Simulation summary

Within r2SCAN, a (111)-oriented surface of YFe₄Al (space group F-43m) is found to have a γ_surf of 1.8 J/m².
Within r2SCAN, Y4NiAg (space group F-43m) is found to have an E_f of -0.2 eV atom⁻¹.
Within r2SCAN, BaSrDySbO₆ (space group F-43m) is found to have an E_f of -2.9 eV atom⁻¹.
Ti2VC3 (space group P-3m1) was studied in r2SCAN, where its elastic shear modulus equals 212 GPa and its E-modulus equals 508 GPa.
Bi2MgMnO6 (space group C2/c) was studied in r2SCAN+U (remark: without LO-TO splitting), where its maximum zone-center phonon frequency (no LO-TO splitting) equals 667 1/cm.
Ag2GaAlO4 (space group P-3m1) was studied in r2SCAN, harmonic, where its minimum optical phonon frequency at q = 0 (r2SCAN, imaginary given as negative) equals 38 1/cm, its largest vibrational wavenumber at the Brillouin-zone centre (r2SCAN, LO shift omitted) equals 744 1/cm, its min. cell-doubling phonon freq. (r2SCAN, imaginary as negative) equals 20 1/cm, its phonon ω_min (r2SCAN, negative if imaginary, else 0) equals 0 1/cm, its r²SCAN maximum phonon frequency ω_max equals 792 1/cm and its mean phonon wavenumber at the r²SCAN level equals 356 1/cm.
The (11-21) surface of Sc2Fe3Al (space group P63/mmc) was studied in r2SCAN, where its γ_surf equals 2.0 J/m².
Aurivillius-phase SrBi2Ta2O9 (space group Cmc21) was studied in r2SCAN+rVV10, where its magnetic moment per atom equals 0.0 μB per atom.
Within r2SCAN, Y₂Cu₂Cd (space group Cmmm) is found to have a magnetic moment per atom of 0.0 μB per atom.
Nd₄AsTe₃ (space group Cmmm) was studied in r2SCAN+rVV10, where its photon-energy span of the hyperbolic band equals 0.00 eV, its chroma equals 9, its perceptual lightness L* equals 52, its CIELAB red–green component equals 4, its CIE b* equals -8 and its lowest plasma energy ħω_p over all polarisations equals 3.08 eV.
Within HSE06, TlZnGaO₄ (space group R3m) is found to have a BTE-calculated a-axis lattice thermal conductivity κL at T = 300 K at the HSE06 level of 15.31 W m-1 K-1, a lattice thermal conductivity κb at 300 K from HSE06 BTE calculations of 15.31 W m-1 K-1, a BTE-predicted c-direction phonon thermal conductivity κph at 300 K in HSE06 of 11.61 W m-1 K-1, a κ-weighted median phonon MFP (HSE06, BTE, 300 K) of 131.2 nm, a directionally averaged lattice thermal conductivity κL of the isotopically pure crystal at 300 K from the HSE06 phonon BTE of 14.20 W m-1 K-1 and a Γ_4ph/Γ_total of heat-carrying modes (300 K, BTE, HSE06) of 7.0 %.
Within r2SCAN+U, with HSE06's ε∞, monoclinic Gd₂Mo₃O₁₂ is found to have a wavenumber of the highest vibrational mode at the Brillouin zone center with TO–LO splitting of 966 1/cm and a highest principal index of refraction of 2.00.
spinel CdIn₂O₄ (space group Fd-3m) was studied in AMSET (on r2SCAN's bands), where its μn (photodiode) equals 312.0 cm²/Vs and its hole drift mobility in the photodiode equals 9.6 cm²/Vs.
Rb₃TlO₃ (space group P2₁/c) was studied in r2SCAN+rVV10, where its volume per atom equals 22 Å3/atom.
SrErCd₄ (space group P6/mmm) was studied in r2SCAN (remark: 4f moments left out), where its magnetic moment per atom equals 0.0 μB per atom.
FeSi-type RuSi (space group P213) (temperature: 600) was studied in scattering in proportion to the density of states in r2SCAN with spin-orbit coupling, where its Seebeck coefficient α (no doping, 600 K, 1/τ ∝ DOS) equals 66 μV K⁻¹.